r²SCAN run on Tl8Al (space group I4/mmm) finished: density of electronic states g(E) within roughly 0.2 eV on either side of the Fermi level = 0.469 states/eV per atom, G_Hill = 4.81 GPa, Young's modulus (Voigt–Reuss–Hill average) = 13.76 GPa, C11 = 35.01 GPa, C12 = 32.71 GPa, C13 = 29.24 GPa
HSE run on Co2NiCu (space group P21/m), uniaxial [100] strain of +1.5% (remark: doubtful: the run may have ended in a false, metastable or unconverged electronic or spin state) finished: density of electronic states g(E) within roughly 0.2 eV on either side of the Fermi level = 0.331 states/eV per atom, spin polarization near EF = -41.77 %, maximum spin magnetic moment on a single atom = 2.203 μB
r²SCAN run on AmOCl (space group P4/nmm), +2.25% strain along [110], no Poisson relaxation (remark: doubtful) finished: density of electronic states g(E) within roughly 0.2 eV on either side of the Fermi level = 0.630 states/eV per atom, spin polarization near EF = 100 %
GGA-PBEsol run on Ni4Cu3 (space group I4/mmm) finished: density of electronic states g(E) within roughly 0.2 eV on either side of the Fermi level = 1.200 states/eV per atom, spin polarization near EF = -64.73 %, G_Hill = 81.73 GPa, Young's modulus (Voigt–Reuss–Hill average) = 215.9 GPa, C11 = 339.9 GPa, C12 = 96.55 GPa
TM run on LaSc3As4 (space group Cmmm), in the LaY3As4 lattice finished: density of electronic states g(E) within roughly 0.2 eV on either side of the Fermi level = 0.118 states/eV per atom
mBEEF run on NaSmSe2 (space group R-3m) finished: density of electronic states g(E) within roughly 0.2 eV on either side of the Fermi level = 0.782 states/eV per atom, avg. Fermi velocity vF = 1.091 10⁵ m/s, spin polarization near EF = 99.98 %, maximum spin magnetic moment on a single atom = 5.224 μB
DFT-LDA run on MgPtPd2 (space group P4/mmm) finished: density of electronic states g(E) within roughly 0.2 eV on either side of the Fermi level = 1.012 states/eV per atom, avg. Fermi velocity vF = 3.669 10⁵ m/s
TM run on La3Fe2O3P2 (space group I4/mmm) finished: density of electronic states g(E) within roughly 0.2 eV on either side of the Fermi level = 0.369 states/eV per atom
SCAN run on Pt8Al (space group I4/mmm), uniaxial [001] strain of -1% finished: density of electronic states g(E) within roughly 0.2 eV on either side of the Fermi level = 0.839 states/eV per atom
GGA-PBEsol run on Ag7Cu (space group Pmmm) finished: density of electronic states g(E) within roughly 0.2 eV on either side of the Fermi level = 0.266 states/eV per atom, energy relative to the P4/mmm phase = 12.55 meV/atom
SCAN+rVV10 run on gamma-TiAl (space group P4/mmm), +1% uniaxial strain along [001], other dimensions held finished: density of electronic states g(E) within roughly 0.2 eV on either side of the Fermi level = 0.762 states/eV per atom, avg. Fermi velocity vF = 4.162 10⁵ m/s, E_strain = 1.087 meV/atom, σ_uniaxial (tensile > 0) = 2.186 GPa
r²SCAN run on Fe6NO (space group R-3) finished: density of electronic states g(E) within roughly 0.2 eV on either side of the Fermi level = 0.525 states/eV per atom, spin polarization near EF = -50.89 %, maximum spin magnetic moment on a single atom = 2.924 μB